Simulation summary

Within transition-state theory on r²SCAN+rVV10, the reaction N-H* + RuCp2 → N-Ru(C5H5)* + CpH (RuCp2 = bis(cyclopentadienyl)ruthenium) on α-cristobalite SiO2(101) with 4.9 NH2 per nm² (1.63 nm² cell, gas at 10 Pa) (remark: not checked against measurements; the slab has a lower form; the surface is metastable, as it has a lower form) is found to have an EA (Arrhenius) for volatile product desorption at 250 °C of 1.12 eV, a log10(A_des / s⁻¹) for the gaseous product at 250 °C of 18.3 and a log10 of the rate coefficient for desorption of the gaseous product in s⁻¹ at 250 °C of 7.5. Within transition-state theory on r²SCAN+rVV10, the reaction Cl* + Hf(NMe2)4 → NMe2* + HfCl(NMe2)3 (Hf(NMe2)4 = tetrakis(dimethylamido)hafnium) on m-HfO2(-111) with surface chlorine in both bridging (6.9 nm⁻²) and terminal (2.3 nm⁻²) positions (10 Pa gas pressure, 1.31 nm² cell) (remark: not checked against measurements; includes the strain of a crowded layer) is found to have an EA (Arrhenius) for volatile product desorption at 250 °C of 0.51 eV, a log10(A_des / s⁻¹) for the gaseous product at 250 °C of 17.9 and a log10 of the rate coefficient for desorption of the gaseous product in s⁻¹ at 250 °C of 12.9.